Simulation summary

We ran r²SCAN on a Ga atom (with a share of the trapped electrons; neighbours O at 1.92, 1.92 and 1.96 Å; nearest metal Zn at 2.51 Å; 1.74 Å from the defect) at an O vacancy (charge 0; the missing O was bonded to 1 In, 2 Ga and 1 Zn; nearest metals Zn at 1.5 Å, Ga at 1.7 Å, Ga at 2.3 Å, In at 2.4 Å and Ga at 3.7 Å) in low-density amorphous structure of InGaZnO4 at 5.53 grams per cubic centimetre (remark: a learned potential made the glass) and found that its excess s-electron population in the atomic sphere over that of the same atom in the absence of the defect is 0.10.